Calculated properties

amorphous In-Zn oxide (In:Zn = 2:1), O atom (bonded to 3 In and 1 Zn; 3.16 Å from the defect) at an O vacancy holding one H (charge -1; as H on metal; the missing O was bonded to 2 In and 1 Zn; nearest metals In at 1.4 Å, In at 2.0 Å, Zn at 3.1 Å, Zn at 3.2 Å and In at 3.7 Å)
functional: LAK on r²SCAN geometries
remark: such values missed their lab check; a learned potential made the glass; metals trap two of the electrons, and in HSE06 such forms are almost never as stable as charge +1; includes a lasting rearrangement of the glass
C_Q(¹⁷O): 2.19 MHz

a-InGaZnO (In:Ga:Zn = 2:1:3), O atom (bonded to 1 In, 1 Ga and 1 Zn at 1.87 to 2.06 Å), defect-free, quenched sample 4
functional: LAK on r²SCAN geometries
remark: such values missed their lab check; a learned potential made the glass
C_Q(¹⁷O): 5.81 MHz

amorphous In-Zn-O with In:Zn = 5:1, O atom (bonded to 3 In and 1 Zn; 3.01 Å from the defect) at an O vacancy (charge +2; the missing O was bonded to 2 In and 1 Zn; nearest metals Zn at 2.3 Å, In at 2.5 Å, In at 2.9 Å, Zn at 3.2 Å and In at 3.2 Å)
functional: HSE06 on r²SCAN geometries
remark: such values missed their lab check; a learned potential made the glass
C_Q(¹⁷O): 1.68 MHz

amorphous In-Ga-O with In:Ga = 1:2, O atom (bonded to 2 In and 1 Ga; 3.94 Å from the defect) at an O vacancy holding two H (charge 0; as two H on metals; the missing O was bonded to 3 Ga; nearest metals Ga at 1.9 Å, Ga at 2.3 Å, Ga at 2.4 Å, Ga at 2.9 Å and Ga at 3.0 Å)
functional: LAK on r²SCAN geometries
remark: such values missed their lab check; a learned potential made the glass
C_Q(¹⁷O): 4.13 MHz